With r2SCAN meta-GGA, we obtain for Hg_Ag (site 2 of 2) in SnAg2MgSe4 [I-4] (1 in 8) a substitution energy of 0.70 eV.